Simulation summary

Compound & Space group & Method & Imaginary part of the dielectric constant due to interband transitions at 0.5 eV & Imaginary part of the dielectric constant due to interband transitions at 0.75 eV & Imaginary part of the dielectric constant due to interband transitions at 1 eV & Imaginary part of the dielectric constant due to interband transitions at 1.25 eV & Imaginary part of the dielectric constant due to interband transitions at 1.5 eV & Imaginary part of the dielectric constant due to interband transitions at 2 eV \\
\hline
Mg$_2$NiGe$_2$ & C2/m & DFT-r2SCAN & 43 & 26 & 17 & 16 & 13 & 19 \\